{"formula": "hydroxylated α-cristobalite SiO2(101) (single silanols, 4.9 OH/nm²)", "case": "band of the O-H stretch of weakly hydrogen-bonded OH bonded to Si (the lower in wavenumber of 2 such; one mode per cell) at the reacting site after the step O-SiMe3* + ZnEt2 → O-ZnEt* + SiMe3Et (earlier: SiMe3(NMe2) binds at O-H and loses NMe2 as HNMe2), supercell cross-section 1.6 nm²", "xc": "r2SCAN+rVV10", "remark": "such values missed their lab check in r2SCAN+rVV10; the product may have lower forms; rough for a hydrogen-bonded group", "anharmonic wavenumber (Morse estimate) [cm-1]": 3471}